When ordered Hf0.5Ti0.5SiS4 (I-4m2, #119) is calculated with DFT (r2SCAN), the lowest q = 0 optical phonon frequency ν_opt (minus sign if imaginary) is -49.00 cm⁻¹.

We ran hybrid DFT (HSE06) on BaZn2Sn3 (P6/mmm, #191) and found that its theoretical VBM–CBM gap is 0.0 eV.

We ran r²SCAN-L on VSe (P63/mmc) (+2% uniaxial strain along [0001], other dimensions held) (remark: not the ground state) and found that its near-Fermi-level density of states (DOS, window half-width ≈ 0.2 eV) is 0.287 states/eV per atom, its mean carrier speed at the Fermi energy is 2.507 10⁵ m/s, its spin polarization around the Fermi energy is 16.09 % and its largest local spin magnetic moment μ_spin is 2.579 μ_B.

When NbRuSi (P-6m2, #187) is calculated with hybrid DFT (HSE06), the theoretical VBM–CBM gap is 0.0 eV. Experimentally, NbRuSi (TiFeSi type, oI36, Ima2) has a band gap of 0 eV (a metal, no gap).

When Ge3Si2C (P3m1) (+1% biaxial strain in the (10-10) plane) is calculated with GFN1-xTB (tight binding), the near-Fermi-level density of states (DOS, window half-width ≈ 0.2 eV) is 0.134 states/eV per atom, the strain energy is 1.199 meV per atom and the avg. in-plane stress (+ = tension) is 1.030 GPa.

We ran Stillinger-Weber (force field) on ordered ZnSe0.25S0.5Te0.25 (Cm, #8) (+3.6% uniaxial strain parallel to [100]) and found that its strain energy is 8.207 meV per atom and its uniaxial stress σ (positive in tension) is 3.226 GPa.

We ran MACE-MPA-0 (machine-learned potential) on In3AlNP3 (Cm, #8) (applied [001]–[010] shear of +5.4%) and found that its lowest q = 0 optical phonon frequency ν_opt (minus sign if imaginary) is 57.25 cm⁻¹.

We ran DFT (r2SCAN) on LuTa2Ge2 (I4/mmm, #139) and found that its E_f is -0.5 eV per atom.

When L12 Mn3Ge (Pm-3m) (-1% biaxial strain in the (001) plane) is calculated with DFT (r2SCAN), the density is 7.366 g/cm^3, the average nearest-neighbour interatomic distance is 2.648 angstrom, the shortest Ge nearest-neighbour distance is 2.648 angstrom, the maximum distance from Ge to its first-shell neighbors is 2.673 angstrom and the out-of-plane strain ε⊥ for the (001) orientation is 0.892 %.

We ran hybrid DFT (HSE06) on CaYAuTe3 (Cmcm, #63) and found that its theoretical VBM–CBM gap is 1.2 eV.

We ran DFT (r2SCAN) on Mn7S3Te4 (Imm2) (remark: not the ground state; without LO-TO splitting) and found that its highest phonon wavenumber at q = 0 (without LO–TO splitting) is 300 cm⁻¹.

We ran hybrid DFT (HSE06) on Rh2CuAl (P4/mmm, #123) and found that its near-Fermi-level density of states (DOS, window half-width ≈ 0.2 eV) is 0.599 states/eV per atom and its mean carrier speed at the Fermi energy is 4.339 10⁵ m/s.

We ran DFT-PBEsol on Lu (P63/mmc, #194) (+2% equibiaxial strain in (11-20)) and found that its lowest q = 0 optical phonon frequency ν_opt (minus sign if imaginary) is 68.79 cm⁻¹, its electron-phonon interaction constant lambda is 0.581 and its mean free path le of conduction electrons at room temperature is 2.519 nm. As measured, unstrained Lu (P63/mmc) has an electron–phonon coupling constant of 0.31.

When FePt5 (Cmmm, #65) is calculated with EAM (force field), the volume is 14 A^3/atom.

When ordered In0.5Ga0.5As0.25Sb0.75 (P3m1, #156) is calculated with Hartree-Fock (remark: doubtful), the theoretical minimum direct band gap is 4.344 eV.

We ran DFT (r2SCAN) on BeZnGe2As4 (I-4, #82) and found that its reciprocal of the direction-averaged inverse hole effective mass is 0.164 mₑ.